Simulation summary

Crystal & Functional & Remark & Reaction energy (each species adsorbed separately) [eV] \\
\hline
reaction Al(CH3CH(CH2)CH3)2(CH3)* → Al(CH3CH(CH2)CH3)2* + CH3* on Al-terminated D023-ZrAl3(110) & rev-vdW-DF2 & this method puts whole depositions too far uphill & -0.10 \\
CH$_2$C(CH$_2$)NC* dissociation into CH$_2$CCH$_2$* and CN* on the Ni/Si-terminated NiSi(111) surface & r2SCAN+rVV10//rev-vdW-DF2 & not checked against measurements & -0.51 \\